According to r²SCAN+rVV10, CuSe (copper selenide) in P4/nmm has a density of 6.28 g/cm3, a cohesive energy (E_coh) of 3.54 eV/atom and an electronic DOS g(E_F) of 0.68 per eV per atom. Experiment gives CuSe (P63/mmc) a cohesive energy of 603 kJ/mol (heats of formation). Experiment gives CuSe (klockmannite (α), P63/mmc) a density of 5.99 g/cm³.
According to DD-r²SCANH with spin-orbit coupling, RbAu3S2 in P-3m1 has a theoretical energy band gap of 2.6 eV.
At the HSE06 level, K2CaH2I2 in I4/mmm shows a theoretical minimum vertical gap between the valence and conduction bands of 4.50 eV.
At the r²SCAN level, Mg2Cd intermetallic in I4/mmm shows a volume of 22 Å³/atom.